{"formula": "IGZO", "sg": "P2/m, monoclinic", "case": "fluorine–aluminum defect pair (F(i)–Al(Ga)), Ga and Zn ordered in rows, charge 0, spin 1/2, about C1 symmetry, nucleus: Zn with 5 O at 1.96 to 2.20 Å, 2.2 Å from the atom with the most spin", "xc": "HSE06", "remark": "the isotropic part lacks core polarization", "⁶⁷Zn principal hyperfine coupling constant (smallest in magnitude) [MHz]": -18.3, "⁶⁷Zn HFC tensor eigenvalue of intermediate magnitude [MHz]": -21.2, "zinc-67 hyperfine interaction along the principal axis of strongest coupling [MHz]": -22.3}
{"formula": "wurtzite ZnO", "sg": "P63mc", "case": "vacancy of O next to a vacancy of Zn, charge +2, spin 1, about Cs symmetry, nucleus: Zn with 4 O at 1.90 to 2.00 Å, 4.69 Å from the atom with the most spin", "xc": "HSE06", "remark": "the isotropic part lacks core polarization", "⁶⁷Zn principal hyperfine coupling constant (smallest in magnitude) [MHz]": -1.54, "⁶⁷Zn HFC tensor eigenvalue of intermediate magnitude [MHz]": -2.01, "zinc-67 hyperfine interaction along the principal axis of strongest coupling [MHz]": -2.25}